Calculated properties

- CH2OH adsorbed on Mo(111): r2SCAN+rVV10//rev-vdW-DF2 (remark: the same calculation in rev-vdW-DF2 missed its lab check) ΔE_form with CH4, H2O and H2 gases as the energy reference 0.46 eV
- CCCHCHCHCC adsorbed on Ru(10-15): rev-vdW-DF2 (remark: this method missed its lab check) formation energy referenced to gas-phase CH4 and H2 6.70 eV